At the PBEsol level, Pb on the Pt site (PbPt) in L12-ordered CoPt3 (sublattice concentration 1/24) shows a density of states within about 0.4 eV of the Fermi level of 1.295 states/eV per atom, a spin polarisation near the Fermi level of -47.13 %, a net spin moment of the cell of 21.49 μB and a largest spin moment on one atom of 1.921 μB.

According to SevenNet-l3i5 (machine-learned potential), a neutral Mg vacancy (site 2 of 2) in Mg2AgInS4 in Cm (32-atom cell, from the pure elements) has a defect formation energy of 4.28 eV.

According to PBEsol, ZrNb2CrC4 in R3m has a net moment of 0.19 μB per atom.

At the BEEF-vdW level, Ir substituting for Co in CoPO4 in Pnma (1 in 8) (remark: not the ground state; doubtful: it includes the strain energy of another functional's geometry) shows a substitution energy of 0.82 eV.

At the LDA level, PtNiSi2 in P2_1/m, no. 11 shows a volume of 13.2 Å³ per atom.

According to PBEsol, Au3Ag2In4 in P3m1 has an energy of formation of -0.13 eV per atom.

At the SOGGA level, Sn on the Cu site (SnCu) (site 2 of 2) in famatinite (Cu3SbS4) (sublattice concentration 1/12) (remark: doubtful: it includes the strain energy of another functional's geometry) shows a substitution energy of 0.98 eV.

According to PBEsol, a neutral Pd-on-Fe antisite (next to 4 Fe, 6 Pd and 2 Pt) in Fe3PtPd2 in Cmmm (36-atom cell, from the pure elements) has a defect formation energy of 0.02 eV.

According to HSE06, neutral antisite Au on the In sublattice (AuIn) (site 2 of 2) in Au12AgIn3 in Amm2, no. 38 (32-atom simulation cell) has a density of states within about 0.4 eV of the Fermi level of 0.252 states/eV per atom.

At the HSE06 level, ilmenite ZnSnO3 (11-20) (8.0 Å slab) shows a surface energy of 1.19 J/m².

According to PBEsol, the (001) surface of PtCu5 in P2/m (12.5 Å film) has a density of states within about 0.2 eV of the Fermi level of 0.392 states/eV per atom.

At the DD-r2SCANH level, Cu on the Mg site (CuMg) (next to 1 S and 3 Se) in MgCdSSe in Cm, no. 8 (sublattice concentration 1/8) (remark: doubtful) shows a net spin moment of the cell of 1 μB.

At the r2SCAN+rVV10 level, Ba2VO4 in P2_1/c, no. 14 shows a calculated widest gap near the Fermi level of 3.089 eV and a calculated gap between filled and empty levels of 0.594 eV.

At the r2SCAN+D3(BJ) level, the (100) surface of Mg2C3 in C2/m (9.3 Å film) (remark: doubtful: it includes the strain energy of another functional's geometry) shows a surface energy of 2.05 J/m².

At the PBEsol level, Mg3N2 (10-10) in P6_3/mmc, no. 194 (9.0 Å slab) shows an electron affinity of 3.09 eV.

At the r2SCAN+SOC level, ZrTaRu (100) in I4mm, no. 107 (11.1 Å slab) (remark: doubtful: it includes the strain energy of another functional's geometry) shows a surface energy of 2.74 J/m².